Calculated properties

When a pair made of Mg replacing Ga and Mn replacing Ga (MgGa–MnGa) in alpha-GaN (charge 0, spin 3/2, about Cs symmetry, nucleus: Mn with 4 N at 1.81 to 1.94 Å, part of the defect and with the most spin) is calculated with DD-PBE0 on HSE06 geometries (remark: not checked against measurements), the quadrupole coupling eQVzz/h of ⁵⁵Mn is 72.1 MHz.
We ran r²SCAN on HSE06 geometries on Mn replacing B (MnB) in c-BN (charge -1, spin 5/2, about Td symmetry, nucleus: Mn with 4 N at 1.86 Å, part of the defect and with the most spin) (remark: not checked against measurements) and found that its quadrupole coupling eQVzz/h of ⁵⁵Mn is 0.00 MHz.
When Mn replacing Zr (MnZr) in monoclinic ZrO2 (charge -2, spin 5/2, about C1 symmetry, nucleus: Mn with 7 O at 2.09 to 2.45 Å, part of the defect and with the most spin) is calculated with DD-PBE0 on HSE06 geometries (remark: not checked against measurements), the quadrupole coupling eQVzz/h of ⁵⁵Mn is 17.3 MHz.